Simulation summary

SiSn in R3m
functional: PBEsol
DOS within ~0.4 eV of E_F: 0.132 states/eV per atom

IrO4Ti in #119, neutral Ti_Ir, supercell of 30 atoms
functional: PBE
remark: doubtful
DOS within ~0.4 eV of E_F: 0.381 states/eV per atom

AsPTa2 in #44
functional: LDA
DOS within ~0.4 eV of E_F: 0.209 states/eV per atom

MoN2Ta in #143, neutral V_Ta (6-fold site), supercell of 36 atoms
functional: PBE
DOS within ~0.4 eV of E_F: 0.375 states/eV per atom

SeTeY2 in #166
functional: WC
DOS within ~0.4 eV of E_F: 0.424 states/eV per atom

Sr3Ca3Hg4 in Amm2, Al substituting for Hg (site 3 of 3), 25% Al
functional: LDA
DOS within ~0.4 eV of E_F: 0.926 states/eV per atom

rock-salt YAs in Fm-3m, Te substituting for As, 1 in 16
functional: rSCAN
DOS within ~0.4 eV of E_F: 0.119 states/eV per atom

Co3Ge2SiTi3 in #143, neutral V_Ge (next to 6 Co and 3 Ti), supercell of 27 atoms
functional: r²SCAN
DOS within ~0.4 eV of E_F: 0.723 states/eV per atom

rocksalt CGe, N_C, site fraction 1/16
functional: PBEsol
DOS within ~0.4 eV of E_F: 0.318 states/eV per atom

Al2C2Ta3Ti in #156
functional: r²SCAN
DOS within ~0.4 eV of E_F: 0.311 states/eV per atom

Be4CuAl in Cm, neutral Be vacancy (12-fold site), under -4.5% of biaxial strain in the (110) plane, 36-atom cell
functional: PW91
DOS within ~0.4 eV of E_F: 0.186 states/eV per atom

GeSSe, isolated sheet
functional: PBEsol
DOS within ~0.4 eV of E_F: 0.194 states/eV per atom

Fe3NiS4, isolated sheet
functional: r²SCAN
remark: doubtful
DOS within ~0.4 eV of E_F: 0.602 states/eV per atom

Ge2PbSi in #115
functional: LDA
DOS within ~0.4 eV of E_F: 0.130 states/eV per atom

Pb2Zr2Se5S in Pm
functional: PBE
remark: doubtful: the average over energy may be far from the value at the Fermi level itself, and can even change the other way
DOS within ~0.4 eV of E_F: 0.254 states/eV per atom

SbSn in #71
functional: LDA
DOS within ~0.4 eV of E_F: 0.528 states/eV per atom